Computed values

solid Sn(C7H11N2)2 (C7H11N2 has SMILES CN(C)Cc1ccc[n-]1), P21/c molecular crystal with 4 formula units in the primitive unit cell
functional: rev-vdW-DF2
lowest optical phonon wavenumber at Γ: 19 cm-1